{"formula": "H3PO2", "sg": "Cmc21", "xc": "r2SCAN+rVV10, at 0 K, by one route", "P_sp [μC cm⁻²]": 15.6}
{"formula": "TaO2(OH)", "sg": "Ima2", "xc": "r2SCAN+D4, at 0 K, by one route", "P_sp [μC cm⁻²]": 26.6}
{"formula": "Pb3Ti2O7", "sg": "Pmmn", "xc": "r2SCAN+rVV10, at 0 K, by one route", "P_sp [μC cm⁻²]": 0.0}
{"formula": "Ag2InS2I", "sg": "Cmc21", "xc": "r2SCAN+rVV10, at 0 K, by one route", "P_sp [μC cm⁻²]": 42.1}
{"formula": "Na₂TiMo₂O₉", "sg": "P3c1, trigonal", "xc": "r2SCAN, at 0 K, by one route", "P_sp [μC cm⁻²]": 77.3}
{"formula": "Sr₃TiNb₄O₁₅ tungsten bronze", "sg": "P4bm, tetragonal", "xc": "r2SCAN, at 0 K, by one route", "P_sp [μC cm⁻²]": 33.1}
{"formula": "indium oxyhydroxide", "sg": "Pmn2₁, orthorhombic", "xc": "r2SCAN+rVV10, at 0 K, by one route", "P_sp [μC cm⁻²]": 13.8}
{"formula": "Sr₂NbSbO₆", "sg": "R3, rhombohedral", "xc": "r2SCAN, at 0 K, by one route", "P_sp [μC cm⁻²]": 103.0}